DFT results

compound & symmetry & case & theory & result \\
\hline
ordered PbSe$_{0.5}$Te$_{0.5}$ & - & two-dimensional crystal & rev-vdW-DF2 & average distance from each atom to its closest neighbor 2.969 Å; thickness between the outermost atoms 9.497 Å; unit-cell parameter a 4.477 Å; b lattice parameter 4.548 Å; Pb-site bond distance averaged over the first neighbor shell 2.994 Å \\
SrCu2GeSb2 & P-3m1 & on the lattice of SrCu2SnSb2 & r2SCAN & average distance from each atom to its closest neighbor 2.825 Å; average nearest-neighbor distance at the 12-coordinate Ge site 3.155 Å \\
HfPbO$_4$ & Cmmm & using the HfSnO$_4$ cell parameters & HSE06 & average distance from each atom to its closest neighbor 2.047 Å; average nearest-neighbor distance at the 6-coordinate Pb site 2.104 Å \\
VS & P6$_3$mc & two-up, two-down spin sequence & PBEsol & average distance from each atom to its closest neighbor 2.294 Å \\